## HgCd7Te8 (space group F-43m)
r2SCAN+rVV10 results
shear modulus: 14 GPa
Young's modulus: 37 GPa

## Mg2ZnTe3 (space group Cmc21)
r2SCAN+rVV10 results
shear modulus: 15 GPa
Young's modulus: 41 GPa

## InPdZn (space group Cmcm, No. 63)
r2SCAN+rVV10 results
shear modulus: 41 GPa
Young's modulus: 110 GPa

## SbSc$_{2}$Te (space group R-3m, No. 166)
r2SCAN+rVV10 results
shear modulus: 42 GPa
Young's modulus: 104 GPa

## GaMgTm (space group P-62m, No. 189)
r2SCAN results
shear modulus: 57 GPa
Young's modulus: 134 GPa

## As$_{4}$S$_{3}$Sc$_{8}$ (space group C2/m, No. 12)
r2SCAN results
shear modulus: 59 GPa
Young's modulus: 144 GPa

## In$_{5}$LaMg (space group P4/mmm, No. 123)
r2SCAN results
shear modulus: 24 GPa
Young's modulus: 61 GPa

## KNaPrNbO5 (space group P4/nmm)
r2SCAN results
shear modulus: 39 GPa
Young's modulus: 102 GPa

## Pd$_{2}$SrZn$_{2}$ (space group I4/mmm, No. 139)
r2SCAN+rVV10 results
shear modulus: 23 GPa
Young's modulus: 62 GPa

## GaOTi$_{3}$ (space group Cmcm, No. 63)
r2SCAN results
shear modulus: 82 GPa
Young's modulus: 211 GPa

## Ga$_{5}$W$_{2}$ (space group P4/mbm, No. 127)
r2SCAN results
shear modulus: 76 GPa
Young's modulus: 197 GPa

## Nowotny–Juza LiPZn
r2SCAN results
shear modulus: 57 GPa
Young's modulus: 135 GPa